Calculated properties

1. O-doped BAs (F-43m, 3.12% of As sites substituted, 1.1×10²¹ cm⁻³), periodic array of neutral dopants, at the undoped r2SCAN lattice, second-lowest competing form, site symmetry -43m: r²SCAN (remark: not checked against measurements) ΔE with respect to the energetically preferred structure of site symmetry mm2 1.13 eV, average distance from O to its nearest neighbors 1.930 angstrom, O offset from the regular lattice position 0.00 angstrom, supercell magnetic moment per dopant atom 0.92 μB